Formula	System	Theory	Remark	Result
neutral Fe atom interacting with a neutral Ni atom in vacuum	lowest electronic state located, positive if the negative end points away from Ni	scalar-relativistic r²SCAN	-	dipole moment (1.2 Å apart) -1.78 D; dipole moment (1.3 Å apart) -0.43 D; dipole moment (1.4 Å apart) -0.56 D; dipole moment (1.5 Å apart) -0.58 D; dipole moment (1.6 Å apart) -0.55 D; dipole moment (1.8 Å apart) -0.53 D
neutral F atom interacting with a neutral S atom in vacuum	lowest electronic state located, positive if the negative end points away from S	scalar-relativistic r²SCAN	-	dipole moment (0.35 Å apart) 1.38 D; dipole moment (0.4 Å apart) 1.31 D; dipole moment (0.45 Å apart) 0.76 D; dipole moment (0.5 Å apart) -1.25 D; dipole moment (0.6 Å apart) -3.04 D; dipole moment (0.7 Å apart) -3.80 D
gaseous SnEt2Cl	name: chlorodiethyltin	ωB97M-V without VV10//ωB97X-D3(BJ)	-	dipole moment 3.21 D
gaseous Ga(Me-amd)3	Me-amd: N,N'-dimethylacetamidinato	PBE0-D3(BJ)	-	dipole moment 0.02 D; HOMO energy -5.26 eV; calculated HOMO-LUMO gap 4.97 eV; zero-point energy 1028.9 kJ/mol; standard entropy at 298 K 761 J/(mol K); harmonic wavenumber of the strongest infrared band 1635 cm-1
gaseous TiCpMe3	name: (cyclopentadienyl)trimethyltitanium	ωB97M-V without VV10//ωB97X-D3(BJ)	-	dipole moment 1.25 D
an isolated pair of neutral Ca and Sr atoms	lowest electronic state found, positive if the Sr end is positive	scalar-relativistic r²SCAN	-	dipole moment (0.25 Å apart) 3.26 D; dipole moment (0.3 Å apart) 3.08 D; dipole moment (0.35 Å apart) 1.16 D; dipole moment (0.4 Å apart) 1.33 D; dipole moment (0.45 Å apart) 1.38 D; dipole moment (0.5 Å apart) 1.56 D
gaseous GeCl4(NHMe2)	-	PBE0-D3(BJ)	-	dipole moment 6.31 D; HOMO energy -8.30 eV; calculated HOMO-LUMO gap 5.96 eV; zero-point energy 268.1 kJ/mol; standard entropy at 298 K 458 J/(mol K); harmonic wavenumber of the strongest infrared band 412 cm-1
neutral He atom interacting with a neutral Pt atom in vacuum	lowest electronic state located, positive if the negative end points away from Pt	scalar-relativistic r²SCAN	-	dipole moment (0.8 Å apart) 1.17 D; dipole moment (0.9 Å apart) 1.04 D; dipole moment (1 Å apart) 0.92 D; dipole moment (1.1 Å apart) 0.80 D; dipole moment (1.2 Å apart) 0.69 D; dipole moment (1.3 Å apart) 0.58 D
gaseous AlH2(NH2)	name: amidodihydridoaluminium	ωB97M-V without VV10//ωB97X-D3(BJ)	-	dipole moment 1.12 D
gaseous triplet CuH(SiHCl2)Cl	-	ωB97X-D3(BJ)	a species has a lower, rearranged form; a species is a high-lying triplet, not what would really form	dipole moment 2.13 D
neutral Ca atom interacting with a neutral Ti atom in vacuum	lowest electronic state located, positive if the negative end points away from Ti	scalar-relativistic r²SCAN	-	dipole moment (0.5 Å apart) 1.25 D; dipole moment (0.6 Å apart) 1.19 D; dipole moment (0.7 Å apart) 1.11 D; dipole moment (0.8 Å apart) 0.81 D; dipole moment (0.9 Å apart) 0.73 D; dipole moment (1 Å apart) 0.29 D
neutral Cl atom interacting with a neutral Ta atom in vacuum	lowest electronic state located, positive if the negative end points away from Ta	scalar-relativistic r²SCAN	-	dipole moment (0.7 Å apart) -0.78 D; dipole moment (0.8 Å apart) -1.27 D; dipole moment (0.9 Å apart) 0.08 D; dipole moment (1 Å apart) 0.74 D; dipole moment (1.1 Å apart) -1.17 D; dipole moment (1.2 Å apart) -0.70 D
gaseous Ni(CO)2(N2)	name: dicarbonyl(dinitrogen)nickel	ωB97M-V without VV10//ωB97X-D3(BJ)	-	dipole moment 1.37 D
gaseous AlBr	-	PBE0-D3(BJ)	-	dipole moment 1.69 D; HOMO energy -6.93 eV; calculated HOMO-LUMO gap 5.15 eV; zero-point energy 2.2 kJ/mol; standard entropy at 298 K 240 J/(mol K); harmonic wavenumber of the strongest infrared band 369 cm-1
gaseous SeHPh	-	PBE0-D3(BJ)	-	dipole moment 0.93 D; HOMO energy -6.25 eV; calculated HOMO-LUMO gap 5.75 eV; zero-point energy 258.1 kJ/mol; standard entropy at 298 K 347 J/(mol K); harmonic wavenumber of the strongest infrared band 753 cm-1
neutral Rh atom interacting with a neutral Pt atom in vacuum	lowest electronic state located, positive if the negative end points away from Pt	scalar-relativistic r²SCAN	-	dipole moment (0.9 Å apart) -1.01 D; dipole moment (1 Å apart) -0.80 D; dipole moment (1.1 Å apart) -0.54 D; dipole moment (1.2 Å apart) -0.34 D; dipole moment (1.3 Å apart) -1.03 D; dipole moment (1.4 Å apart) 0.03 D
gaseous Rh(C8H8)(C5H5) (C8H8 has SMILES C1=CC=CC=CC=C1)	from the crystal with space group P21/c, 4 formula units per primitive cell, hypothetical packing copied from the Co analogue	rev-vdW-DF2	-	dipole moment 0.76 D; mean Rh-C bond length 2.198 Å
an isolated pair of neutral Si and Rb atoms	lowest electronic state found, positive if the Rb end is positive	scalar-relativistic r²SCAN	-	dipole moment (1.1 Å apart) 4.57 D; dipole moment (1.2 Å apart) 4.77 D; dipole moment (1.3 Å apart) 5.09 D; dipole moment (1.4 Å apart) 5.45 D; dipole moment (1.5 Å apart) 5.79 D; dipole moment (1.6 Å apart) 6.09 D
gaseous [CaH2]2	-	PBE0-D3(BJ)	-	dipole moment 10.24 D; HOMO energy -5.22 eV; calculated HOMO-LUMO gap 3.31 eV; zero-point energy 53.7 kJ/mol; standard entropy at 298 K 285 J/(mol K); harmonic wavenumber of the strongest infrared band 1099 cm-1
gaseous ZnMe(NEtMe)	name: (ethylmethylamido)(methyl)zinc	ωB97M-V without VV10//ωB97X-D3(BJ)	-	dipole moment 0.24 D
neutral H atom interacting with a neutral K atom in vacuum	lowest electronic state located, positive if the negative end points away from K	scalar-relativistic r²SCAN	-	dipole moment (0.6 Å apart) 2.52 D; dipole moment (0.7 Å apart) 0.94 D; dipole moment (0.8 Å apart) 1.54 D; dipole moment (0.9 Å apart) 1.35 D; dipole moment (1 Å apart) 1.67 D; dipole moment (1.1 Å apart) 2.39 D
gaseous WF2Cl2	name: dichlorodifluorotungsten	ωB97M-V without VV10//ωB97X-D3(BJ)	-	dipole moment 0.43 D
gaseous Rh(hfac)(CO)2	hfac: hexafluoroacetylacetonate	ωB97X-D3(BJ)	-	dipole moment 1.22 D
gaseous GeHI3	name: triiodogermane	ωB97M-V without VV10//ωB97X-D3(BJ)	-	dipole moment 0.72 D